When a neutral missing carbon atom (4-fold site) in ZrSiC₂ (P3m1, #156) (36-atom cell) is calculated with HSE (remark: doubtful: the moment doesn't fit the electron count, so bands are partly filled on this k-mesh), the computed max. energy gap near E_F is 0.442 eV, the computed energy of the lowest unoccupied state relative to the highest occupied state is 0.000 eV, the total spin moment m_s of the cell is 1 μB and the maximum atom-resolved spin moment is 0.109 μB.